Calculated properties

We ran r²SCAN on S substituting for C, plus added H, near the SiO2/4H-SiC(11-20) interface (depth 2.2 Å in 4H-SiC, interface 1) (remark: one site in one model; one charge is only metastable; includes a wider rearrangement of the stack; the same calculation in HSE06 missed its lab check) and found that its transition level above valence band of 4H-SiC (+2/+1) is -0.15 eV.

When a Si vacancy near the Al2O3/4H-SiC(0001) interface (in 4H-SiC at 0.8 Å from interface 1, the Si-face (0001) side contacting Al2O3, (3C, 1O)-coordinated site) is calculated with TASK (remark: one site in one model; a metastable level in HSE06; includes a wider rearrangement of the stack; a broken-symmetry spin state; the same calculation in HSE06 missed its lab check), the transition level above valence band of 4H-SiC (-1/-2) is 1.35 eV.